DFT results

When ZnHf2N3 in R3m (wavelength: 633, thickness: 10) is calculated with PBEsol, the lowest principal plasma energy is 1.90 eV, the photon-energy span of the optically clear window above the lowest-lying plasmon mode is 0.33 eV, the reflectance at 633 nm is 28 %, the negative of the ratio of the real to the imaginary part of the permittivity at 633 nm is 0.00, the color coordinate L* is 67 and the red–green coordinate a* is -10. When triclinic ScSn4Nb3O13 in P1 is calculated with r²SCAN, the average volume per atom is 14.5 Å³/atom.